r2SCAN meta-GGA run on Zr4BeSiB6 (P-6m2) finished: energy of formation = -0.82 eV/atom
r2SCAN meta-GGA run on KMgSbTe (P4/nmm) finished: energy of formation = -0.61 eV/atom